| compound | space group | functional | remark | alloy formation enthalpy from the Cmc21 parent compounds CsHO and KHO [meV atom⁻¹] |
|---|---|---|---|---|
| triclinic CsK3H4O4 | P1, no. 1 | DFT-HSE06 | doubtful: it includes the strain energy of another functional's geometry | 18.97 |